Simulation summary

formula; space group; case; method; remark; highest optical phonon frequency at Γ [cm-1]
SiSn; C2/c; +1% biaxial strain in the (001) plane, other dimensions held; GFN1-xTB (tight binding); without LO-TO splitting; 495